crystal; case; functional; remark; site energy relative to the O-site mean in charge state +1 [eV]
interstitial H in amorphous In-Sn oxide (In:Sn = 9:1); mean over O sites bonded to 1 In + 2 Sn; DFT (r2SCAN); "a learned potential made the glass; not checked against measurements"; 0.17